First-principles data

vdW-DF2 run on kesterite Cu2ZnGeS4 (I-4), Se substituting for Ge, 1 in 4 (remark: doubtful: it includes the strain energy of another functional's geometry) finished: substitution energy E_sub = 2.25 eV
r²SCAN+rVV10 run on L10 VIr (P4/mmm, #123), point defect Fe_Ir, 1/16 substitution finished: substitution energy E_sub = 1.67 eV
TM run on AlB2-type hafnium diboride, point defect Re_Hf, 1/8 substitution finished: substitution energy E_sub = 3.76 eV
MACE-MPA-0 (machine-learned potential) run on cubic Rb₂LiInF₆ (Fm3̄m, #225), point defect Ba_Rb, 1/8 substitution finished: substitution energy E_sub = -2.73 eV